Calculated properties

When an In atom (bonded to 6 O; 2.68 Å from the defect) at interstitial H (charge -1; as a hydroxyl; nearest metals In at 2.6 Å, In at 2.6 Å, In at 2.7 Å, In at 2.7 Å and In at 3.1 Å) in non-crystalline In-Ga oxide of metal composition In:Ga = 3:1 is calculated with r2SCAN (remark: not checked against measurements; a learned potential made the glass; metals trap two of the electrons, and in HSE06 such forms are almost never as stable as charge +1; includes a lasting rearrangement of the glass; without the cell's charged background, about 0.2 eV higher per unit of positive charge; with the core hole its sign may differ), the initial-state In 1s binding-energy shift (relative to its element's mean in the defect-free film) is -0.14 eV and the initial-state In 1s binding-energy shift (relative to the same atom without the defect) is 0.05 eV. We ran r2SCAN on an In atom (bonded to 5 O; 3.95 Å from the defect) at interstitial H (charge +1; as a hydroxyl; nearest metals In at 2.4 Å, In at 2.4 Å, In at 2.7 Å, Ga at 2.7 Å and Ga at 2.9 Å) in non-crystalline In-Ga oxide of metal composition In:Ga = 2:1 (remark: not checked against measurements; a learned potential made the glass; without the cell's charged background, about 0.2 eV higher per unit of positive charge; with the core hole its sign may differ) and found that its initial-state In 1s binding-energy shift (relative to its element's mean in the defect-free film) is -0.13 eV and its initial-state In 1s binding-energy shift (relative to the same atom without the defect) is 0.00 eV. We ran r2SCAN on an In atom (bonded to 5 O; to 6 O without the defect; 2.86 Å from the defect) at an O vacancy with one H 2.9 Å away (charge -1; as H on metal; the missing O was bonded to 2 In and 2 Ga; the metals nearest to the vacant site are Zn at 0.9 Å, In at 2.2 Å, In at 2.4 Å, Ga at 2.6 Å and Zn at 3.4 Å) in amorphous InGaZnO_x (In/Ga/Zn molar ratio 2/3/1) (remark: not checked against measurements; a learned potential made the glass; metals trap two of the electrons, and in HSE06 such forms are almost never as stable as charge +1; without the cell's charged background, about 0.2 eV higher per unit of positive charge; with the core hole its sign may differ) and found that its initial-state In 1s binding-energy shift (relative to its element's mean in the defect-free film) is 0.24 eV and its initial-state In 1s binding-energy shift (relative to the same atom without the defect) is 0.25 eV. When an In atom (bonded to 5 O; to 6 O without the defect; 3.88 Å from the defect) at an O vacancy (charge +2; the missing O was bonded to 1 In, 1 Ga and 1 Zn; nearest metals Ga at 2.1 Å, Zn at 2.1 Å, In at 2.2 Å, Ga at 3.1 Å and Ga at 3.3 Å) in amorphous InGaZnO_x (In/Ga/Zn molar ratio 3/2/1) is calculated with r2SCAN (remark: not checked against measurements; a learned potential made the glass; without the cell's charged background, about 0.2 eV higher per unit of positive charge; with the core hole its sign may differ), the initial-state In 1s binding-energy shift (relative to its element's mean in the defect-free film) is 0.47 eV and the initial-state In 1s binding-energy shift (relative to the same atom without the defect) is 0.44 eV. We ran r2SCAN on an In atom (with a share of the trapped electrons; neighbours O at 2.09, 2.16, 2.25 and 2.28 Å; nearest metal In at 2.84 Å; 1.96 Å from the defect) at an O vacancy (charge 0; the missing O was bonded to 4 In; nearest metals In at 1.4 Å, In at 2.0 Å, In at 2.4 Å, In at 2.8 Å and Zn at 3.7 Å) in non-crystalline In-Zn oxide of metal composition In:Zn = 2:1 (remark: not checked against measurements; a learned potential made the glass; with the core hole its sign may differ) and found that its initial-state In 1s binding-energy shift (relative to its element's mean in the defect-free film) is 0.34 eV and its initial-state In 1s binding-energy shift (relative to the same atom without the defect) is 0.34 eV. When an In atom (neighbours O at 2.10, 2.13, 2.13, 2.18, 2.27 and 2.31 Å; nearest metal Zn at 3.13 Å) in amorphous In-Ga-Zn oxide (In:Ga:Zn = 5:1:3) (defect-free, quenched sample 5) is calculated with r2SCAN (remark: not checked against measurements; a learned potential made the glass), the initial-state In 1s binding-energy shift (relative to its element's mean in the defect-free film) is -0.45 eV. We ran r2SCAN on an In atom (bonded to 6 O; 3.38 Å from the defect) at an O vacancy (charge +2; the missing O was bonded to 3 Ga; nearest metals Ga at 1.6 Å, Ga at 2.3 Å, Ga at 3.0 Å, Ga at 3.2 Å and Ga at 3.3 Å) in amorphous InGaZnO_x (In/Ga/Zn molar ratio 1/4/1) (remark: not checked against measurements; a learned potential made the glass; includes a lasting rearrangement of the glass; without the cell's charged background, about 0.2 eV higher per unit of positive charge; with the core hole its sign may differ) and found that its initial-state In 1s binding-energy shift (relative to its element's mean in the defect-free film) is -0.23 eV and its initial-state In 1s binding-energy shift (relative to the same atom without the defect) is 0.21 eV. We ran r2SCAN on an In atom (bonded to 5 O; 3.94 Å from the defect) at an O vacancy holding two H (charge 0; as two H on metals; the missing O was bonded to 3 Ga; nearest metals Ga at 1.9 Å, Ga at 2.0 Å, Ga at 2.1 Å, Ga at 3.7 Å and Ga at 3.9 Å) in amorphous In-Ga oxide (In:Ga = 1:5) (remark: not checked against measurements; a learned potential made the glass; with the core hole its sign may differ) and found that its initial-state In 1s binding-energy shift (relative to its element's mean in the defect-free film) is -0.04 eV and its initial-state In 1s binding-energy shift (relative to the same atom without the defect) is 0.08 eV. We ran r2SCAN on an In atom (bonded to 5 O and 1 H; to 6 O without the defect; 2.29 Å from the defect) at interstitial H (charge -1; as H on metal; nearest metals In at 1.8 Å, In at 2.3 Å, In at 2.7 Å, In at 3.0 Å and Ga at 3.2 Å) in amorphous In-Ga-Zn oxide (In:Ga:Zn = 3:1:1) (remark: not checked against measurements; a learned potential made the glass; usually not the lowest form at this charge; without the cell's charged background, about 0.2 eV higher per unit of positive charge; with the core hole its sign may differ) and found that its initial-state In 1s binding-energy shift (relative to its element's mean in the defect-free film) is 0.29 eV and its initial-state In 1s binding-energy shift (relative to the same atom without the defect) is -0.10 eV. We ran r2SCAN on an In atom (bonded to 6 O; 3.90 Å from the defect) at an O vacancy (charge +2; the missing O was bonded to 1 In and 4 Zn; nearest metals Zn at 2.0 Å, Zn at 2.1 Å, Zn at 2.3 Å, In at 2.4 Å and Zn at 3.0 Å) in non-crystalline In-Zn oxide of metal composition In:Zn = 1:3 (remark: not checked against measurements; a learned potential made the glass; includes a lasting rearrangement of the glass; without the cell's charged background, about 0.2 eV higher per unit of positive charge; with the core hole its sign may differ) and found that its initial-state In 1s binding-energy shift (relative to its element's mean in the defect-free film) is -0.06 eV and its initial-state In 1s binding-energy shift (relative to the same atom without the defect) is 0.16 eV. We ran r2SCAN on an In atom (bonded to 6 O; 2.64 Å from the defect) at interstitial H (charge -1; as a hydroxyl; nearest metals In at 2.6 Å, In at 2.6 Å, In at 2.6 Å, Ga at 2.7 Å and Zn at 2.9 Å) in amorphous In-Ga-Zn oxide (In:Ga:Zn = 5:1:6) (remark: not checked against measurements; a learned potential made the glass; it may ionize in a larger cell; metals trap two of the electrons, and in HSE06 such forms are almost never as stable as charge +1; includes a lasting rearrangement of the glass; without the cell's charged background, about 0.2 eV higher per unit of positive charge; with the core hole its sign may differ) and found that its initial-state In 1s binding-energy shift (relative to its element's mean in the defect-free film) is 0.23 eV and its initial-state In 1s binding-energy shift (relative to the same atom without the defect) is 0.60 eV. We ran r2SCAN on an In atom (bonded to 6 O; 3.94 Å from the defect) at an O vacancy with one H 3.5 Å away (charge -1; as H on metal; the missing O was bonded to 3 In and 1 Zn; the metals nearest to the vacant site are In at 1.9 Å, In at 2.2 Å, In at 2.2 Å, In at 2.4 Å and Zn at 2.9 Å) in amorphous InGaZnO_x (In/Ga/Zn molar ratio 4/2/3) (remark: not checked against measurements; a learned potential made the glass; it may ionize in a larger cell; metals trap two of the electrons, and in HSE06 such forms are almost never as stable as charge +1; without the cell's charged background, about 0.2 eV higher per unit of positive charge; with the core hole its sign may differ) and found that its initial-state In 1s binding-energy shift (relative to its element's mean in the defect-free film) is -0.13 eV and its initial-state In 1s binding-energy shift (relative to the same atom without the defect) is 0.09 eV. We ran r2SCAN on an In atom (bonded to 5 O; 3.15 Å from the defect) at interstitial H (charge -1; as H on metal; nearest metals In at 2.1 Å, In at 2.2 Å, In at 2.4 Å, In at 2.5 Å and In at 3.2 Å) in am-In₂O₃ (remark: not checked against measurements; a learned potential made the glass; usually not the lowest form at this charge; includes a lasting rearrangement of the glass; without the cell's charged background, about 0.2 eV higher per unit of positive charge; with the core hole its sign may differ) and found that its initial-state In 1s binding-energy shift (relative to its element's mean in the defect-free film) is -0.10 eV and its initial-state In 1s binding-energy shift (relative to the same atom without the defect) is -0.01 eV. When an In atom (bonded to 4 O; to 5 O without the defect; 2.37 Å from the defect) at an O vacancy (charge +2; the missing O was bonded to 1 In and 2 Ga; nearest metals Ga at 2.0 Å, In at 2.4 Å, Ga at 3.0 Å, Ga at 3.1 Å and Ga at 3.2 Å) in amorphous InGaZnO_x (In/Ga/Zn molar ratio 1/2/1) is calculated with r2SCAN (remark: not checked against measurements; a learned potential made the glass; without the cell's charged background, about 0.2 eV higher per unit of positive charge; with the core hole its sign may differ), the initial-state In 1s binding-energy shift (relative to its element's mean in the defect-free film) is -0.05 eV and the initial-state In 1s binding-energy shift (relative to the same atom without the defect) is 0.28 eV. We ran r2SCAN on an In atom (neighbours O at 2.02, 2.04, 2.16 and 2.38 Å; H at 1.78 Å; nearest metal Zn at 3.11 Å; 1.78 Å from the defect) at an O vacancy holding two H (charge 0; as two H on metals; the missing O was bonded to 3 In; nearest metals In at 2.1 Å, In at 2.2 Å, In at 2.2 Å, In at 3.0 Å and In at 3.4 Å) in amorphous InGaZnO_x (In/Ga/Zn molar ratio 4/1/1) (remark: not checked against measurements; a learned potential made the glass; with the core hole its sign may differ) and found that its initial-state In 1s binding-energy shift (relative to its element's mean in the defect-free film) is 0.07 eV and its initial-state In 1s binding-energy shift (relative to the same atom without the defect) is 0.21 eV. We ran r2SCAN on an In atom (bonded to 5 O; to 6 O without the defect; 2.47 Å from the defect) at an O vacancy holding one H (charge -1; as H on metal; the missing O was bonded to 2 In and 2 Zn; nearest metals Zn at 1.5 Å, In at 1.7 Å, Zn at 2.1 Å, In at 2.5 Å and In at 3.5 Å) in amorphous InGaZnO_x (In/Ga/Zn molar ratio 2/1/3) (remark: not checked against measurements; a learned potential made the glass; it may ionize in a larger cell; metals trap two of the electrons, and in HSE06 such forms are almost never as stable as charge +1; without the cell's charged background, about 0.2 eV higher per unit of positive charge; with the core hole its sign may differ) and found that its initial-state In 1s binding-energy shift (relative to its element's mean in the defect-free film) is 0.15 eV and its initial-state In 1s binding-energy shift (relative to the same atom without the defect) is 0.26 eV. When an In atom (with a share of the trapped electrons; neighbours O at 2.12, 2.14, 2.30 and 2.37 Å; nearest metal In at 2.87 Å; 1.69 Å from the defect) at an O vacancy with one H 4.0 Å away (charge -1; as H on metal; the missing O was bonded to 2 In and 2 Zn; the metals nearest to the vacant site are In at 1.3 Å, In at 1.7 Å, In at 2.8 Å, Zn at 3.8 Å and Ga at 3.8 Å) in amorphous InGaZnO_x (In/Ga/Zn molar ratio 3/1/2) is calculated with r2SCAN (remark: not checked against measurements; a learned potential made the glass; metals trap two of the electrons, and in HSE06 such forms are almost never as stable as charge +1; without the cell's charged background, about 0.2 eV higher per unit of positive charge; with the core hole its sign may differ), the initial-state In 1s binding-energy shift (relative to its element's mean in the defect-free film) is 0.20 eV and the initial-state In 1s binding-energy shift (relative to the same atom without the defect) is 0.45 eV. We ran r2SCAN on an In atom (bonded to 5 O and 1 H; to 5 O without the defect; 2.29 Å from the defect) at interstitial H (charge -1; as H on metal; nearest metals In at 1.8 Å, In at 2.3 Å, Ga at 2.4 Å, Ga at 2.7 Å and Ga at 3.1 Å) in amorphous InGaZnO_x (In/Ga/Zn molar ratio 1/3/2) (remark: not checked against measurements; a learned potential made the glass; usually not the lowest form at this charge; includes a lasting rearrangement of the glass; without the cell's charged background, about 0.2 eV higher per unit of positive charge; with the core hole its sign may differ) and found that its initial-state In 1s binding-energy shift (relative to its element's mean in the defect-free film) is -0.11 eV and its initial-state In 1s binding-energy shift (relative to the same atom without the defect) is -0.26 eV. When an In atom (bonded to 6 O; 2.99 Å from the defect) at interstitial H (charge +1; as a hydroxyl; nearest metals Zn at 2.3 Å, Zn at 2.4 Å, Zn at 2.5 Å, Zn at 2.6 Å and In at 2.8 Å) in amorphous InGaZnO_x (In/Ga/Zn molar ratio 1/3/6) is calculated with r2SCAN (remark: not checked against measurements; a learned potential made the glass; includes a lasting rearrangement of the glass; without the cell's charged background, about 0.2 eV higher per unit of positive charge; with the core hole its sign may differ), the initial-state In 1s binding-energy shift (relative to its element's mean in the defect-free film) is -0.49 eV and the initial-state In 1s binding-energy shift (relative to the same atom without the defect) is -0.51 eV. When an In atom (with a share of the trapped electrons; neighbours O at 2.17, 2.30, 2.33 and 2.58 Å; nearest metal In at 3.02 Å; 1.56 Å from the defect) at an O vacancy holding one H (charge -1; as H on metal; the missing O was bonded to 2 In and 1 Ga; nearest metals In at 1.6 Å, In at 2.1 Å, Ga at 2.4 Å, Zn at 3.6 Å and In at 3.9 Å) in amorphous InGaZnO_x (In/Ga/Zn molar ratio 10/1/1) is calculated with r2SCAN (remark: not checked against measurements; a learned potential made the glass; it may ionize in a larger cell; metals trap two of the electrons, and in HSE06 such forms are almost never as stable as charge +1; without the cell's charged background, about 0.2 eV higher per unit of positive charge; with the core hole its sign may differ), the initial-state In 1s binding-energy shift (relative to its element's mean in the defect-free film) is 0.50 eV and the initial-state In 1s binding-energy shift (relative to the same atom without the defect) is 0.31 eV. We ran r2SCAN on an In atom (bonded to 5 O; 3.58 Å from the defect) at an O vacancy (charge 0; the missing O was bonded to 1 In and 2 Ga; nearest metals Ga at 1.5 Å, Ga at 1.7 Å, In at 2.3 Å, In at 3.5 Å and In at 3.6 Å) in amorphous In-Ga oxide (In:Ga = 1:1) (remark: not checked against measurements; a learned potential made the glass; with the core hole its sign may differ) and found that its initial-state In 1s binding-energy shift (relative to its element's mean in the defect-free film) is 0.17 eV and its initial-state In 1s binding-energy shift (relative to the same atom without the defect) is 0.20 eV.